We ran MS2 on ordered GaAlSTe0.5Se1.5 [P1, no. 1] (remark: doubtful: it includes the strain energy of another functional's geometry) and found that its enthalpy of mixing ΔH_mix from the Cc end members GaAlSSe2 and GaAlSTe2 is 3.356 meV/atom.